HSE06 predicts that the fluorine–oxygen-vacancy complex in the vicinity of the Si(001)–Si4O5N2 interface (1.5 Å into the amorphous Si4O5N2 from interface 1) (remark: one site in one model; the passivant doesn't stay bonded at the defect; its rebonding leaves an atom further out short of a bond; this method missed its lab check) has an a_iso (29Si, atom with the most spin, q = 0) of -167.3 MHz.
HSE06 gives a Ge vacancy near the interface of pseudomorphic Si on Si0.75Ge0.25(001) (2.1 Å into the Si0.75Ge0.25 from interface 1, at a site bonded to 4 Si) (remark: one site in one model; this method missed its lab check) an a_iso (29Si, atom with the most spin, q = +1) of -272.7 MHz.
HSE06 predicts that an O vacancy with added NH near the interface of SiO2 on Si(001) (model 2) (0.2 Å into the amorphous SiO2 from interface 1) (remark: one site in one model; the passivant doesn't stay bonded at the defect; this method missed its lab check) has an a_iso (29Si, atom with the most spin, q = -1) of -287.3 MHz.
HSE06 predicts that a Si vacancy near the interface of HfSiO4 on Si(001) (1.8 Å into the Si from interface 1, the upper (001) face of Si against HfSiO4, at a site bonded to 4 Si) (remark: one site in one model; the defect moves or rebonds away from this site; its rebonding leaves an atom further out short of a bond; this method missed its lab check) has an a_iso (29Si, atom with the most spin, q = -1) of -230.9 MHz.
HSE06 gives a Si vacancy near the interface of SiO2 on Si0.75Ge0.25(110) strained to Si (8.7 Å into the Si0.75Ge0.25 from interface 1, at a site bonded to 4 Si) (remark: one site in one model; the defect moves or rebonds away from this site; its rebonding leaves an atom further out short of a bond; this method missed its lab check) an a_iso (29Si, atom with the most spin, q = -3) of -706.7 MHz.
HSE06 gives a near-interfacial V_Si center in a Si3N4-on-Si(001) stack (9.3 Å into the Si from interface 1, at a site bonded to 4 Si) (remark: one site in one model; this method missed its lab check) an a_iso (29Si, atom with the most spin, q = +1) of -239.5 MHz.
HSE06 gives a C vacancy near the interface of Al2O3 on 4H-SiC(0001) (4.0 Å into the 4H-SiC from interface 1, the Si face, (0001), of 4H-SiC against Al2O3, at a site bonded to 4 Si) (remark: one site in one model; this method missed its lab check) an a_iso (29Si, atom with the most spin, q = +1) of -202.9 MHz.
HSE06 predicts that a Ge-site vacancy close to the SiO2/Si0.25Ge0.75(001) interface with relaxed Si0.25Ge0.75 (3.3 Å into the Si0.25Ge0.75 from interface 2, at a site bonded to 3 Ge + 1 Si) (remark: one site in one model; this method missed its lab check) has an a_iso (29Si, atom with the most spin, q = -1) of -317.3 MHz.
HSE06 gives V_O near the a-Y2O3/a-SiO2 interface (0.2 Å into the amorphous SiO2 from interface 1, at a site bonded to 2 Si + 1 Y) (remark: one site in one model; this method missed its lab check) an a_iso (29Si, atom with the most spin, q = +1) of -224.8 MHz.